Computed values

matlockite-type BaFCl in P4/nmm, at 0.5 gigapascals
functional: r2SCAN
electron effective mass: 0.55 electron masses